DFT results

crystal, system, functional, remark, result
gaseous c-Si5H10, name: cyclopentasilane, ωB97M-V//ωB97X-D3(BJ), -, vertical ionization potential 9.40 eV; adiabatic ionization energy 8.75 eV; EA_adiab 0.26 eV
gaseous SOI2, name: diiodooxosulfur, CCSD(T)//ωB97X-D3(BJ), not checked against measurements, vertical ionization potential 9.59 eV; adiabatic ionization energy (AIE) including structural rearrangement of the cation 9.26 eV; VEA 1.59 eV; EA_adiab 2.75 eV; vertical detachment energy of the anion 4.05 eV
gaseous RuCl3, name: ruthenium trichloride, ωB97M-V//ωB97X-D3(BJ), not checked against measurements, vertical ionization potential 9.90 eV; adiabatic ionization energy 9.70 eV; VEA 3.07 eV; EA_adiab 3.87 eV; vertical detachment energy of the anion 4.41 eV
gaseous SO2I2, name: diiododioxosulfur, B2GP-PLYP-D3(BJ)//ωB97X-D3(BJ), not checked against measurements, vertical ionization potential 9.89 eV; adiabatic ionization energy (cation is a weakly bound complex of fragments) 7.93 eV; VEA 2.21 eV; EA_adiab 3.44 eV; vertical detachment energy of the anion 4.12 eV